According to DFT (PBEsol), neutral v_Ge in orthorhombic ordered Sn0.5Ge0.5O2 (No. 31) (24-atom cell, from the pure elements) has an energy of formation of 11.64 eV.
According to DFT (LDA), neutral v_Zr in tetragonal ZrBaO3 (No. 140) (30-atom cell, from the pure elements) (remark: doubtful: it includes the strain energy of another functional's geometry) has an energy of formation of 17.37 eV.
According to PET-OMAD-S (machine-learned potential), a neutral Al interstitial in AlGa3Sb4 (P-43m) (32-atom cell, from the pure elements) has an energy of formation of 1.47 eV.
At the DFT (PBEsol) level, neutral v_Zr in orthorhombic ordered Hf0.5Zr0.5C (No. 59) (32-atom cell, from the pure elements) shows an energy of formation of 9.39 eV.
At the PET-MAD-S 1.6 (machine-learned potential) level, a neutral Ti vacancy in Ti2GaAl (Pmmm) (32-atom cell, from the pure elements) shows an energy of formation of 1.91 eV.
According to DFT (LDA), neutral Se_S in trigonal ordered MoS0.5Se1.5 (No. 156) (24-atom cell, from the pure elements) (remark: doubtful: it includes the strain energy of another functional's geometry) has an energy of formation of 0.58 eV.
According to PBE+D3(BJ), neutral v_N (next to 1 Ge and 3 Si) in rhombohedral ordered Ge1.5Si1.5N4 (No. 166) (28-atom cell, from the pure elements) (remark: doubtful: it includes the strain energy of another functional's geometry) has an energy of formation of 3.97 eV.
At the rev-vdW-DF2 level, neutral v_Sc (site 1 of 4) in triclinic Al2GaInSc8N12 (No. 2) (24-atom cell, from the pure elements) (remark: doubtful: it includes the strain energy of another functional's geometry) shows an energy of formation of 9.17 eV.
At the PBE+D3 level, a neutral Cd vacancy (site 6 of 6) in Cd6SSe5 (P3m1) (36-atom cell, from the pure elements) (remark: doubtful: it includes the strain energy of another functional's geometry) shows an energy of formation of 3.16 eV.
According to DFT (PBEsol), a neutral O vacancy (site 2 of 3) in theta-Al2O3 (C2/m) (30-atom cell, Al-rich) has an energy of formation of 1.14 eV.
According to SevenNet-0+D3(BJ) (machine-learned potential), neutral O_i in wurtzite MgTe (36-atom cell, Mg-rich) has an energy of formation of -1.16 eV.
At the rev-vdW-DF2 level, neutral v_Se (site 1 of 3) in trigonal WNbSSe3 (No. 156) (24-atom cell, from the pure elements) shows an energy of formation of 2.23 eV.